Calculated properties

formula	space group	system	theory	remark	result
the gas-phase protolysis SiHI2OCH3 + CH3OH → SiI2(OCH3)2 + H2	-	-	CCSD(T)//ωB97X-D3(BJ)	-	enthalpy change of the reaction at 298 K -107.5 kJ mol⁻¹
SiH2(NHtBu)2 adsorbed on bare bixbyite In2O3(111)	-	coverage 0.56 per nm², intact	rev-vdW-DF2//r2SCAN+rVV10	not checked against measurements; at best metastable, as a reacted form is lower in r2SCAN+rVV10	energy of adsorption, negative when adsorption is favorable -1.58 eV
reaction Pt(CH3)3(Cp)* + H* → Pt(CH3)2(Cp)* + CH4* on Pt(111)	-	-	optB88-vdW//rev-vdW-DF2	this method puts whole depositions too far uphill; an adsorbate's ring lies on the surface, and has nearly left its metal	ΔE_rxn (species adsorbed separately) -2.14 eV
amorphous In-Ga-Zn-O (In:Ga:Zn = 1:1:2)	-	O atom (bonded to 1 Ga and 2 Zn; 3.17 Å from the defect) at an O vacancy (charge +2; the missing O was bonded to 2 In, 1 Ga and 1 Zn; nearest metals In at 2.3 Å, Zn at 2.5 Å, Ga at 2.8 Å, In at 2.8 Å and Ga at 3.0 Å)	LAK on r2SCAN geometries	such values missed their lab check; a learned potential made the glass; the sign means little, as η is near 1	¹⁷O quadrupolar coupling constant C_Q -4.60 MHz
a-SiC:H (42 at.% H, Si₄₀C₄₄H₆₀)	-	reaction Si-H + HBr → Si-Br + H2 of one molecule with one Si-H bond, at one 1.5 Å bond picked for a low transition state, with the attacked Si bonded to 1 H and 3 C, and the leaving H to 1 Si, in the product	r2SCAN+rVV10	the glass is a bond-switching model	net atomic charge on the attacked Si (Bader) 2.62 e; Bader charge of the molecule-derived Br -0.69 e
zinc substituting for aluminum near the interface of amorphous Al₂O₃ on amorphous InGaZnO₄	-	0.9 Å into the amorphous Al2O3 from interface 1, at a site bonded to 4 O	TASK	one site in one model; includes a wider rearrangement of the stack; involves a charge at which the stack's own anions bond to each other; not converged with the cell's size; the same calculation in HSE06 missed its lab check	U_eff (q = 0) 0.32 eV
aqueous cleavage of the Si-C bond of SiF3-CH=CH2 (a cluster model of a low-k film, as made or after a plasma) by F⁻	-	3 further explicit waters, etchant at 1 mol/L, associative path	PBE0-D3(BJ)/SMD//B3LYP-D4	this method missed its lab check; the change with temperature is unreliable	log10 of the Eyring rate constant per bond (s⁻¹) at 80 °C and 1 M etchant -3.5
reaction 1/2 [Cu(iPr-amd)]2(g) + 3 AlH3(N(CH3)3)(g) → CuAl2(s) + AlH2(iPr-amd)(g) + 3 N(CH3)3(g) + 7/2 H2(g)	-	iPr-amd: N,N'-diisopropylacetamidinate	RPBE//rev-vdW-DF2	this method missed its lab check, putting depositions too far uphill	free energy of reaction, ΔG_r, at 200 °C and a partial pressure of 1 bar for each gas -4.88 eV; free energy of reaction, ΔG_r, at 300 °C and a partial pressure of 1 bar for each gas -5.38 eV; free energy of reaction, ΔG_r, at 400 °C and a partial pressure of 1 bar for each gas -5.89 eV
amorphous In-Ga-Zn-O (In:Ga:Zn = 1:3:6)	-	O atom (bonded to 1 In and 3 Zn; 3.86 Å from the defect) at interstitial H (charge +1; as a hydroxyl; nearest metals Zn at 2.3 Å, Zn at 2.4 Å, Zn at 2.5 Å, Ga at 2.8 Å and Zn at 2.8 Å)	HSE06 on r2SCAN geometries	such values missed their lab check; a learned potential made the glass	¹⁷O quadrupolar coupling constant C_Q -1.75 MHz
diamond cubic Si	Fd-3m, No. 227	complex of substitutional Se and substitutional Te (Se_Si–Te_Si), charge 0, atom: Si with 3 Si at 2.33 to 2.34 Å and 1 Te at 2.57 Å, 2.6 Å from the defect	HSE06 ΔSCF on r2SCAN geometries	such values missed their lab check; one k-point can split like atoms by about 0.3 eV; the frozen core may make Si's shifts 10 to 20% too large; less sure, as charge may have moved towards the hole	Si 2p BE shift vs. pristine crystal 0.35 eV
CHCCHCC adsorbed on Al/Ru-terminated RuAl(110)	-	-	rev-vdW-DF2	-	minimum bond length from adsorbed-species carbon to surface ruthenium 1.98 Å; minimum bond length from adsorbed-species carbon to surface aluminum 2.14 Å; longest C-C bond length in the adsorbate 1.45 Å; C–H bond distance in the adsorbate 1.10 Å
amorphous In-Ga-Zn-O (In:Ga:Zn = 1:4:1)	-	O atom (bonded to 2 In and 1 Ga; 3.89 Å from the defect) at an O vacancy holding one H (charge -1; as H on metal; the missing O was bonded to 1 In, 2 Ga and 1 Zn; nearest metals Zn at 2.1 Å, In at 2.2 Å, Ga at 2.2 Å, Ga at 2.8 Å and Zn at 3.1 Å)	LAK on r2SCAN geometries	such values missed their lab check; a learned potential made the glass; it may ionize in a larger cell; metals trap two of the electrons, and in HSE06 such forms are almost never as stable as charge +1	¹⁷O quadrupolar coupling constant C_Q 4.58 MHz
interstitial O near the interface of amorphous HfO2 on amorphous Al2O3	-	4.4 Å into the amorphous HfO2 from interface 2, bonded to 1 Hf + 2 O at charge +2, bonded to 3 Hf at charge -2	hybrid DFT (HSE06)	one site in one model; one charge is only metastable; the glass itself may hold the carrier; this method missed its lab check	thermodynamic transition level ε(+2/+1) relative to the valence band maximum of amorphous HfO₂ -0.06 eV; E_c − E(+2/+1), amorphous HfO₂ 5.62 eV; thermodynamic transition level ε(+2/+1) relative to the valence band maximum of amorphous Al₂O₃ -0.33 eV; E_c − E(+2/+1), amorphous Al₂O₃ 5.76 eV
the (10-10) surface of hexagonal (P-3m1) La2O3	-	with water at a chemical potential of -1.5 eV from a free molecule's energy at 0 K, lowest termination found	r2SCAN+rVV10	not checked against measurements	water areal density 4.2 H2O per nm²
single N atom adsorbed on Ni(100)	-	-	r2SCAN+rVV10	this method missed its lab check on barriers	lowest hopping diffusion barrier 1.630 eV
HfZrO₄	Pc, No. 7	complex of a Si-on-Hf substitution and an O monovacancy (Si_Hf–V_O), on the O site with 2 Hf + 1 Zr neighbours at a mean 2.11 Å, net spin 1 μB at charge +1 and 0 μB at charge 0, in a metastable form at charge +1	HISS	it has rearranged away from the named sites; one charge is never the lowest (negative U); such values missed their lab check	vertical luminescence energy for conduction-band electron capture, initial defect charge +1 1.46 eV; vertical electron photoionization energy of the defect in charge state 0 4.63 eV
OH-terminated amorphous InGaZnO₄ (6.9 OH nm⁻²)	-	surface O atom (bonded to Zn and Ga, and to Si of the adsorbate; 0.5 Å below the adsorbate-free surface's top heavy atom) beside intact adsorbed SiH2(NEt2)2, coverage 0.43 per nm²	r2SCAN+rVV10	one small patch, and a learned potential made the glass; the surface is metastable, as it has a lower form; at best metastable, as a reacted form is lower; a bond of the surface opens	interatomic distance between bonded O and Zn atoms 1.92 Å; interatomic distance between bonded O and Ga atoms 1.94 Å; length of the O-Si bond to the adsorbed species 1.71 Å
Ni₂Al₃	P-3m1, No. 164	chlorine trapped by the nickel vacancy, Cl next to 4 Al	DFT (r2SCAN)	rough, from a coarse k-mesh	relaxation volume 13.4 Å^3
gaseous SnF2(NH2)2	-	name: diamidodifluorotin	binary-encounter-Bethe (BEB) theory on G0W0 levels//ωB97X-D3(BJ)	not checked against measurements	Maxwellian-averaged ionization rate coefficient at an electron temperature of 2 eV 1.3e-16 m³/s; Maxwellian-averaged ionization rate coefficient at an electron temperature of 3 eV 1.3e-15 m³/s; Maxwellian-averaged ionization rate coefficient at an electron temperature of 5 eV 1e-14 m³/s; Maxwellian-averaged ionization rate coefficient at an electron temperature of 10 eV 6.1e-14 m³/s
non-crystalline In-Zn oxide of metal composition In:Zn = 2:1	-	O atom (bonded to 4 In; 3.10 Å from the defect) at interstitial H (charge +1; as a hydroxyl; nearest metals Zn at 2.4 Å, In at 2.5 Å, Zn at 2.5 Å, In at 2.9 Å and Zn at 3.1 Å)	DFT (r2SCAN)	such values missed their lab check; a learned potential made the glass	¹⁷O quadrupolar coupling constant C_Q -1.16 MHz; EFG asymmetry parameter η 0.84
geminal-silanol-terminated α-quartz SiO₂(0001) (9.7 OH nm⁻²)	-	etch step (*O)SiF3 + H(g) → *O• + SiHF3(g) (H• breaking the last Si-O back bond, from the Si side; once the site has reacted with 1 HF), 1.44 nm² cell	r2SCAN+rVV10	-	zero-point energy correction to the barrier relative to the adsorbed reactant 0.13 eV; ZPE(TS) − ZPE(separated reactants) 0.16 eV; zero-point vibrational energy (ZPVE) correction to the pre-reaction adsorption energy 0.03 eV; zero-point energy correction to the reaction energy from separated reactants to separated products 0.14 eV
Na_1 on monolayer MoTe₂	-	-	transition-state theory on rev-vdW-DF2 with r2SCAN+rVV10's prefactor	the same calculation in r2SCAN+rVV10 missed its lab check on barriers; only a scale, as the barrier is under 3 kT	hopping rate per path in the easiest direction at 25 °C 1.4e+11 s⁻¹; hopping rate per path in the easiest direction at 100 °C 2.3e+11 s⁻¹; hopping rate per path in the easiest direction at 250 °C 4.2e+11 s⁻¹; hopping rate per path in the easiest direction at 400 °C 5.9e+11 s⁻¹
formation of 2 NH₂* from N₂H₄* on Ir(111) at a precoverage of 2.9 CH₂CHCH₂ nm⁻²	-	1.03 nm² cell	harmonic transition-state theory on RPBE//rev-vdW-DF2	the layer rearranges into a higher form than its reference, and a lower one may exist	200 °C forward rate constant, log10(k/s⁻¹) 8.0; 300 °C forward rate constant, log10(k/s⁻¹) 8.7; 400 °C forward rate constant, log10(k/s⁻¹) 9.3; common logarithm of the rate constant of the back reaction in s⁻¹ per site, at 300 °C and unit coverages 0.1
bare tetragonal W2N(001), of the β-Mo2N type	-	etch step *W + *NH2 + HF(g) → *W-F + NH3(g) (HF turning NH2 into NH3; once the site has reacted with 2 HF), 1.46 nm² cell	transition-state theory on r2SCAN+rVV10	not checked against measurements; the products lie above the transition state; the surface is metastable, as it has a lower form	log10 of the reaction rate per free site (s⁻¹) from the gas at 1 Torr and 250 °C 4.7; log10 of the reaction rate per free site (s⁻¹) from the gas at 1 Torr and 600 °C 4.0; log10 k (k in s⁻¹) at 25 °C, starting from the adsorbed state 1.6; log10 k (k in s⁻¹) at 250 °C, starting from the adsorbed state 6.7; log10 k (k in s⁻¹) at 600 °C, starting from the adsorbed state 9.4